Crystal & Space group & Case & Theory & Result \\
\hline
Rb$_{5}$CuSbAs & R3m, rhombohedral & on the lattice of Cs5CuSbAs & HSE06 & ⟨d$_{NN}$⟩ 3.270 Å; mean first-shell distance at the Rb site 4.233 Å \\
TaRh2Al & P4/mmm & on the lattice of WRh2Al & r2SCAN & ⟨d$_{NN}$⟩ 2.598 Å; ⟨d⟩ from the Ta site to its 12 NNs 2.783 Å \\
HfOsP & P-62m, hexagonal & on the lattice of TiOsP & r2SCAN & ⟨d$_{NN}$⟩ 2.458 Å; ⟨d⟩ from the Hf site to its 15 NNs 2.891 Å \\
W$_{2}$Ti$_{4}$C$_{5}$Si & P3m1, trigonal & on the lattice of W2Mo4C5Si & r2SCAN & ⟨d$_{NN}$⟩ 2.190 Å; mean first-shell distance at the Ti site 2.192 Å \\
Ti$_{2}$CoAl$_{3}$ & P4/mmm, tetragonal & on the lattice of Mn2CoAl3 & r2SCAN & ⟨d$_{NN}$⟩ 2.521 Å; ⟨d⟩ from the Ti site to its 12 NNs 2.708 Å \\
Ti$_{2}$Mo$_{2}$S$_{5}$Se$_{3}$ & P3m1, trigonal & +1.12% shear strain between [11-20] and [1-100] & r2SCAN+D3(BJ) & ⟨d$_{NN}$⟩ 2.440 Å; d$_{min}$(S–first shell) 2.387 Å; longest S–neighbour distance in the first coordination sphere 2.437 Å \\
CsRbK$_{2}$ZnSb$_{2}$ & R3m, rhombohedral & on the lattice of CsRbK2ZnAs2 & HSE06 & ⟨d$_{NN}$⟩ 3.071 Å; mean first-shell distance at the Sb site 2.424 Å \\
zirconium trisulfide & P2$_{1}$/m, monoclinic & +2% uniaxial strain along [100], other dimensions held & HSE06+D3 & ⟨d$_{NN}$⟩ 2.320 Å; d$_{min}$(Zr–first shell) 2.592 Å; longest Zr–neighbour distance in the first coordination sphere 2.755 Å \\
SrCu$_{2}$O$_{2}$ & I4$_{1}$/amd, tetragonal & +2% uniaxial strain along [001], other dimensions held & r2SCAN & ⟨d$_{NN}$⟩ 1.984 Å; d$_{min}$(Cu–first shell) 1.851 Å; longest Cu–neighbour distance in the first coordination sphere 1.851 Å \\
Ti4Al3 & I4/mmm & on the lattice of V4Al3 & r2SCAN & ⟨d$_{NN}$⟩ 2.624 Å; ⟨d⟩ from the Ti site to its 9 NNs 2.672 Å \\
Zr$_{2}$RuHg & P4/mmm, tetragonal & on the lattice of Zr2RuZn & r2SCAN & ⟨d$_{NN}$⟩ 2.815 Å; ⟨d⟩ from the Hg site to its 8 NNs 2.933 Å \\
1T-HfS2 & P-3m1 & +1.5% biaxial strain in the (0001) plane, other dimensions held & r2SCAN+D3(BJ) & ⟨d$_{NN}$⟩ 2.547 Å; d$_{min}$(S–first shell) 2.547 Å; longest S–neighbour distance in the first coordination sphere 2.547 Å \\